{"formula": "H/Si(100)-(2×1) at 1 ML coverage (one H on each dimerized Si)", "case": "band of the bend of SiH bonded to three Si (2 modes per cell) at the reacting site after the step Si-H* + HfBr4 → Si-HfBr3* + HBr, simulation cell of 1.2 nm²", "xc": "DFT-PBEsol", "remark": "the product may have lower forms", "harmonic vibrational frequency (intensity-weighted average) [1/cm]": 581}
{"formula": "intermediate in the aqueous cleavage of the Si-Cl bond of Si(OSiH3)2(OH)-Cl (a cluster model of SiO2 with leftover Cl) by water", "case": "3 further explicit waters, in pure water, associative path; at this point: adduct", "xc": "ωB97M-V/SMD//B3LYP-D4", "Wiberg bond index of the Si–Cl bond to the leaving group": 0.49, "partial charge on the central Si from IAO population analysis [e]": 1.80, "IAO charge on the leaving Cl [e]": -0.59}
{"formula": "isolated neutral Sc–Ba atom pair", "case": "most stable electronic state found within the spin-unrestricted approach", "xc": "scalar-relativistic r2SCAN", "excess of α over β electrons at an interatomic distance of 2.2 Å": 3, "excess of α over β electrons at an interatomic distance of 2.4 Å": 3, "excess of α over β electrons at an interatomic distance of 2.6 Å": 3}
{"formula": "gas-phase reaction P(OiPr)3 + H2O → P(OH)(OiPr)2 + iPrOH", "xc": "r2SCAN-D4//PBE0-D3(BJ)", "remark": "not checked against measurements", "ΔH_298K for the reaction [kJ/mol]": 9.8}
{"formula": "bare Ru(0001) substrate", "case": "ordered monolayer of the phosphonic acid C2H7O3P (R-PO(OH)2 → RPO3H* + ½ H2, R = ethyl), 2-molecule cell, 4.54 molecules/nm²", "xc": "r2SCAN+rVV10 on rev-vdW-DF2 geometries", "remark": "this kind of calculation missed its lab check; such changes were mostly too negative", "WF shift vs. uncoated substrate [eV]": -2.71}
{"formula": "the reaction Ti(CH3)Cl3* + Si* → Ti(CH3)Cl2* + SiCl* on Si-terminated C54-TiSi2(111)", "xc": "harmonic transition-state theory on rev-vdW-DF2", "remark": "this method missed its lab check on barriers; the surface itself rearranges; the barrier may be too low, as DFT didn't follow the whole path", "log10(k_f/s⁻¹) at 200 °C, per site at unit coverages": 6.8, "log10(k_f/s⁻¹) at 300 °C, per site at unit coverages": 7.8, "log10(k_f/s⁻¹) at 400 °C, per site at unit coverages": 8.5}
{"formula": "surface reaction SiFI* → SiI* + F* on the Ni-terminated δ-Ni2Si(100) surface (axes b < a < c)", "xc": "RPBE//rev-vdW-DF2", "remark": "not checked against measurements; an adsorbate has partly split; a bond is so stretched that an adsorbate may be little more than its pieces", "reaction energy with each species adsorbed separately [eV]": 0.86}
{"formula": "AlN", "case": "Al_{i} center, charge 0, spin 1/2, about Cs symmetry, nucleus: N with 4 Al at 1.85 to 1.90 Å, 3.65 Å from the atom with the most spin", "xc": "DFT-HSE06", "p contribution to the site's PAW-sphere spin magnetisation [electrons]": 0.033}
{"formula": "metathesis reaction SiH2Cl2 + AlH3 → SiH3Cl + AlH2Cl in the gas phase", "xc": "CCSD(T)//ωB97X-D3(BJ)", "remark": "not checked against measurements", "298 K reaction enthalpy [kJ/mol]": -71.7}
{"formula": "Ag", "sg": "Fm-3m, #225", "case": "Pt_{Ag} center", "xc": "RPBE + defect scattering theory", "remark": "spin-orbit coupling would change it", "residual resistivity increase per at.% of defects, dilute limit [μΩ cm per at.%]": 1.03}
{"formula": "electron-induced heterolysis of gas-phase W(NH3) into the W anion and the NH3 cation", "xc": "B2GP-PLYP-D3(BJ)//ωB97X-D3(BJ)", "remark": "not checked against measurements", "minimum energy thermochemically required for the reaction at 0 K [eV]": 10.24}
{"formula": "the gas-phase reaction HCl + SiH3OSiOSiH3 → SiHCl(OSiH3)2", "case": "second reactant: a molecular model of a twofold Si, which is a silylene; surface modeled: silica", "xc": "r2SCAN-D4//ωB97X-D3(BJ)", "remark": "not checked against measurements", "enthalpy of the singlet transition state relative to the separated reactants at 298 K [kJ/mol]": 10.4}